{"compound": "In2Ag7Au3", "space_group": "P3m1", "system": "Li_Ag defect (site 1 of 7), 1 in 28", "method": "HSE06", "near-Fermi-level density of states (DOS, window half-width ≈ 0.4 eV) [states/eV per atom]": 0.278}
{"compound": "SnNbS2Se2", "space_group": "C2/m", "method": "LDA", "remark": "doubtful: it includes the strain energy of another functional's geometry", "ΔE_f [eV per atom]": -0.66}
{"compound": "In7Ag4Au", "space_group": "Amm2", "system": "Au_In^0 defect (10-fold site), 24-atom cell, from the pure elements", "method": "PBEsol", "E_f [eV]": 0.02}
{"compound": "CuNi14Cr", "space_group": "P4/mmm", "method": "HSE06", "remark": "doubtful: the cells may be in different spin or electronic states, so their differences needn't come from the stated change", "maximum spin magnetic moment on a single atom [μ_B]": 3.271}
{"compound": "(100)-oriented V2HfCaO8 surface", "space_group": "I-4m2", "system": "7.0 Å film", "method": "HSE06", "surface energy [J/m2]": 0.41}
{"compound": "AgNi2GaF8", "space_group": "Cmmm", "system": "(010) surface, 10.1 Å film", "method": "HISS", "EA [eV]": 3.60}
{"compound": "Li2TeF6", "space_group": "P312", "method": "LDA", "calculated band-gap energy [eV]": 3.30}
{"compound": "GaInCo6Sc4", "space_group": "P-3m1", "method": "PBEsol", "arithmetic mean of the Voigt and Reuss shear moduli [GPa]": 45.27, "Young's modulus (Voigt–Reuss–Hill average) [GPa]": 122.5, "highest Γ-point phonon frequency of the simulation cell [cm⁻¹]": 306.5, "E_mix (ref. Sc2Co3Ga and Sc2Co3In, both P63/mmc) [meV per atom]": 7.650, "Poisson's ratio (Voigt–Reuss–Hill average)": 0.353, "isotropic aggregate V_P [km/s]": 5.347}
{"compound": "GaPd14Cr", "space_group": "P4/mmm", "system": "Cr_Pd^0 defect (site 2 of 5), 32-atom cell", "method": "v2-sregTM", "remark": "doubtful", "total magnetic moment per cell [μ_B]": 9.376}
{"compound": "NiPdGe", "space_group": "P4/nmm", "method": "HISS", "near-Fermi-level density of states (DOS, window half-width ≈ 0.4 eV) [states/eV per atom]": 0.131}
{"compound": "(11-20)-oriented Hf3N surface", "space_group": "P6322", "system": "8.3 Å film", "method": "HSE06", "near-Fermi-level density of states (DOS, window half-width ≈ 0.2 eV) [states/eV per atom]": 0.673}
{"compound": "Ge3Si11C2", "space_group": "P1", "system": "neutral Si vacancy (site 9 of 11), 32-atom cell, from the pure elements", "method": "PBEsol", "remark": "doubtful: it relaxed to a cell whose proportions differ from the given one's by over 8%", "E_f [eV]": 1.27}
{"compound": "Al6N5P", "space_group": "P31m", "system": "V_N^0 defect (site 2 of 2), 36-atom cell, from the pure elements", "method": "HSE06", "E_f [eV]": 5.33}
{"compound": "(010)-oriented Cd3SeTe2 surface", "space_group": "Cc", "system": "20.2 Å film", "method": "r²SCAN", "surface energy [J/m2]": 0.31}
{"compound": "Ga3AlSe3S2", "space_group": "Cm", "method": "MACE-MPA-0 (machine-learned potential)", "highest Γ-point phonon frequency of the simulation cell [cm⁻¹]": 316.5, "E_mix (ref. Al4Se3S2 and Ga4Se3S2, both C2/m) [meV per atom]": -31.13}
{"compound": "(10-10)-oriented SnNiY surface", "space_group": "P-62m", "system": "18.7 Å film", "method": "PBEsol", "calculated band-gap energy [eV]": 0.00}
{"compound": "MgCuAs", "space_group": "P3m1", "system": "(11-20) surface, 4.1 Å film", "method": "HSE12s", "ionization potential [eV]": 5.09}
{"compound": "CuPdPtFe", "space_group": "I-4m2", "method": "r²SCAN", "lattice constant a [Å]": 3.949, "c lattice constant [Å]": 6.969}
{"compound": "Rb2NbCl4Br2", "space_group": "I4/mmm", "method": "PBEsol", "calculated band-gap energy [eV]": 0.00}
{"compound": "(100)-oriented CuAuZr surface", "space_group": "I4mm", "system": "5.1 Å film", "method": "r²SCAN", "near-Fermi-level density of states (DOS, window half-width ≈ 0.2 eV) [states/eV per atom]": 0.655}
{"compound": "ZnMg2Si", "system": "(010) film, about 8 Å thick (on the ordered crystal's own axes), with Cd for the outermost Mg", "method": "HSE06", "near-Fermi-level density of states (DOS, window half-width ≈ 0.2 eV) [states/eV per atom]": 0.349}
{"compound": "FeGe2", "system": "(100) film, about 9 Å thick, with Sn for the outermost Ge", "method": "HSE06", "calculated band-gap energy [eV]": 0.00}
{"compound": "NbVMo2", "space_group": "Fm-3m", "system": "(110) surface, 4.4 Å film", "method": "HSE06", "remark": "doubtful: it includes the strain energy of another functional's geometry", "surface energy [J/m2]": 2.87}
{"compound": "Ga6In6As11P", "space_group": "Amm2", "method": "HSE06", "calculated band-gap energy [eV]": 0.88}